Computed values

[r2SCAN+U shifted to the HSE06 gap] cubic perovskite F3KNi: n∞ = 1.52, high-frequency dielectric constant ε∞ = 2.30, refractive index at a wavelength of 589 nm = 1.53, Abbe no. = 68, E_onset (direct absorption, α = 1/μm) = 6.76 eV, computed blueshift of the absorption onset from the bandgap = 0.55 eV; vs expt.: refractive index = 1.477 (at 589 nm), electronic permittivity = 2.3 (cubic perovskite)
[r2SCAN+rVV10] As3Ga2In (Cc, monoclinic): electron effective mass m* = 0.05 m_0
[r2SCAN meta-GGA] BaGa2Pd2 (I4/mmm, tetragonal): 5d-projected local density of states at the Fermi level per eV per barium atom = 0.48, 4d-projected local density of states at the Fermi level per eV per palladium atom = 0.26, 4s-projected local density of states at the Fermi level per eV per gallium atom = 0.071, 4p-projected local density of states at the Fermi level per eV per gallium atom = 0.61
[r2SCAN+rVV10] CuCr2Te4 (Fd-3m): shear modulus = 22.7 GPa, elastic modulus = 61.0 GPa, Poisson's ratio ν = 0.34, D_calc = 6.51 g/cm3, K = 65.1 GPa, universal anisotropy = 0.05; vs expt.: density = 6.67 g/cm³ (spinel)
[r2SCAN meta-GGA] Ca3Mg4 (P63/m): 3d-projected local density of states at the Fermi level per eV per calcium atom = 0.90
[r2SCAN+rVV10] C9H5F3Hg (P212121, orthorhombic): nearest-neighbour bond length d(C–H) = 1.08 Å, dNN(C–C) = 1.21 Å, nearest-neighbour bond length d(C–F) = 1.35 Å, nearest-neighbour bond length d(Hg–C) = 2.05 Å
[r2SCAN meta-GGA] Sc2Ti3Zn2 (R3m): V/N = 18.0 Å3/atom
[r2SCAN+rVV10] C36H30N4 (P-1, triclinic): electron effective mass m* = 5.70 m_0
[r2SCAN+rVV10] Bi3K3NpSe8 (R-3m, rhombohedral): ΔE to next VB (same spin) = 0.17 eV
[r2SCAN meta-GGA] Mg3PtY (P21/m, monoclinic): ρλ along the worst axis = 23.2 ×10⁻¹⁶ Ω m²
[r2SCAN+rVV10] BiSe4Tl3 (R-3m, rhombohedral): interband ε2 at 3 eV = 25, interband ε2 at 5 eV = 4.9
[r2SCAN meta-GGA] Ag3F12Li4Rb (Im-3, cubic): magnetic moment per atom = 0.10 μB/atom
[r2SCAN meta-GGA] AsCu2S4 (I-42m, tetragonal): n(Cu 3d) per atom summed over filled states = 9.6, mean energy of the filled copper 3d states measured from the Fermi level = -2.28 eV, n(As 4s) per atom summed over filled states = 1.5, mean energy of the filled arsenic 4s states measured from the Fermi level = -13.14 eV, n(As 4p) per atom summed over filled states = 2.7, n(S 3p) per atom summed over filled states = 4.6
[r2SCAN meta-GGA] PdAgAu (C2): n(Pd 4d) per atom summed over filled states = 9.5, mean energy of the filled palladium 4d states measured from the Fermi level = -2.15 eV, n(Ag 4d) per atom summed over filled states = 9.9, mean energy of the filled silver 4d states measured from the Fermi level = -4.50 eV, n(Au 5d) per atom summed over filled states = 9.8, mean energy of the filled gold 5d states measured from the Fermi level = -4.18 eV
[r2SCAN meta-GGA] Rb2S2SeTi (P-1, triclinic): r²SCAN energy gap without spin-orbit interaction = 1.60 eV
[r2SCAN meta-GGA] SbSn2Ti6 (P-62m, hexagonal): 3d-projected local density of states at the Fermi level per eV per titanium atom = 0.64, 5s-projected local density of states at the Fermi level per eV per tin atom = 0.002, 5p-projected local density of states at the Fermi level per eV per tin atom = 0.086, 5s-projected local density of states at the Fermi level per eV per antimony atom = 0.005, 5p-projected local density of states at the Fermi level per eV per antimony atom = 0.014
[r2SCAN+rVV10] BaCl8H2Pd (P-1, triclinic): mean Bader effective charge QB of Ba = 1.66 e, mean Bader effective charge QB of Pd = 1.04 e, mean Bader effective charge QB of H = 0.40 e, mean Bader effective charge QB of Cl = -0.44 e
[r2SCAN+U] Ca2CoO6Po (P21/c, monoclinic): n(Co 3d) per atom summed over filled states = 7.1, Co 3d-band center vs. VBM (occupied states) = -2.67 eV, n(Po 6p) per atom summed over filled states = 1.3, Po 6p-band center vs. VBM (occupied states) = -5.35 eV, n(O 2p) per atom summed over filled states = 5.2, O 2p-band center vs. VBM (occupied states) = -2.58 eV
[r2SCAN+U] Ba2Co2O6Sr (R-3m, rhombohedral): mean Ba Bader volume = 25.9 Å3, mean Sr Bader volume = 17.3 Å3, mean Co Bader volume = 13.6 Å3, mean O Bader volume = 16.9 Å3
[r2SCAN meta-GGA] Co2Hf5Ir (I4/mcm, tetragonal): ΔEf = -0.42 eV/atom
[r2SCAN meta-GGA] CuAuIn2 (Amm2): interband ε2 at 3 eV = 8.1, interband ε2 at 5 eV = 3.4
[r2SCAN+rVV10] AgBr4HgIn (C2/m, monoclinic): energy above the ground-state hull = 78 meV/atom, cohesive energy per atom = 2.42 eV/atom, D_calc = 5.70 g/cm3, spin-orbit-corrected formation energy per atom = -0.628 eV/atom
[r2SCAN meta-GGA] CuPt2Zr (Pmmn, orthorhombic): real permittivity ε′ at 633 nm = 5.1, imaginary part of the dielectric constant at a wavelength of 633 nm = 24
[r2SCAN meta-GGA] MgPt2 (I41/amd, tetragonal): n(Pt 5d) per atom summed over filled states = 9.2, mean energy of the filled platinum 5d states measured from the Fermi level = -3.12 eV
[r2SCAN meta-GGA] Ge6Ir7Sc4 (Im-3m, cubic): modulus of the germanium nuclear quadrupole coupling e²Qq/h = 7.35 MHz, highest Ge NQR frequency = 1.23 MHz
[r2SCAN meta-GGA] CV6Zn2 (P-62m, hexagonal): ⟨ε2^inter⟩ (800–2500 nm) = 43
[r2SCAN meta-GGA] Ca4AuSnN2 (Amm2): abs. cross section per particle volume (small sphere in water, 400–700 nm) = 16 μm²/μm³, abs. cross section per particle volume (small sphere in water, 700–1350 nm) = 11 μm²/μm³
[HSE06 hybrid DFT] LiWP2O7 (P21): computed bandgap energy = 3.39 eV
[r2SCAN+rVV10] C6H8BaO10S2 (P-1, triclinic): mean Bader effective charge QB of Ba = 1.74 e, mean Bader effective charge QB of H = 0.50 e, mean Bader effective charge QB of C = 0.15 e, mean Bader effective charge QB of O = -1.34 e, mean Bader effective charge QB of S = 3.39 e
[r2SCAN meta-GGA] K2O7Rb2V2 (C2/m, monoclinic): electron effective mass m* = 4.70 m_0
[r2SCAN+rVV10 shifted to the HSE06 gap] Bi4O11V2 (P1, triclinic): E_onset (direct absorption, α = 1/μm) = 4.05 eV, computed blueshift of the absorption onset from the bandgap = 0.03 eV, E_onset (direct absorption, α = 10/μm) = 4.27 eV, direct absorption coefficient at 589 nm = 0.00 per μm, ideal solar cell efficiency η (thickness L = 0.5 μm, direct absorption) = 0.0 %
[HSE06 hybrid DFT] LuCu6O8Br (Fm-3m): computed bandgap energy = 0.00 eV